Computed values

* InCu3Ni2 (P6/mmm, hexagonal): r²SCAN ωp 5.14 eV, √⟨v_F²⟩ 5.32 ×10⁵ m/s, product of resistivity and mean free path 10.4 ×10⁻¹⁶ Ω m², minimum plasma frequency 5.11 eV, ħω_p (max) 5.15 eV, resistivity–mean free path product along the best axis 10.1 ×10⁻¹⁶ Ω m²
* CaRuBN (P4/nmm): r²SCAN avg. Bader vol. (Ca) 11.9 Å³, avg. Bader vol. (Ru) 16.6 Å³, avg. Bader vol. (B) 6.1 Å³, avg. Bader vol. (N) 17.1 Å³